When monoclinic GaAlNP (#6) is calculated with DFT-PBEsol, the volume per atom is 15.2 Å³/atom.